Simulation summary

When a Ga dangling bond (backed by three N) near the interface of SiO2 on the polar faces of Al0.25Ga0.75N (0.6 Å into the Al0.25Ga0.75N from interface 1, the metal face, (0001), of Al0.25Ga0.75N against SiO2, total charge 0, reaction: among the atoms of Ga-Cl + H2O, a step that breaks Al-Cl and forms Al-O) is calculated with HSE06 + transition-state theory with a kT/h prefactor (remark: one path at one site in one model; a more direct path may be much lower; the reactants have a lower arrangement; not checked against measurements), the log10 k_fwd [s⁻¹] at 125 °C is 8.9 and the log10 k_fwd [s⁻¹] at 400 °C is 10.8.
We ran r2SCAN+rVV10 + transition-state theory with a kT/h prefactor on Si dangling bond with two Si and one O back bonds near the Si(001)/HfO2 interface (0.6 Å into the Si from interface 2, the lower (001) face of Si against HfO2, total charge 0, reaction: among the atoms of Si• + HF, a step that breaks Hf-F and O-Hf and forms Si-F) (remark: one path at one site in one model; a more direct path may be much lower; the reactants have a lower arrangement; not checked against measurements) and found that its log10 k_fwd [s⁻¹] at 125 °C is 6.2 and its log10 k_fwd [s⁻¹] at 400 °C is 9.2.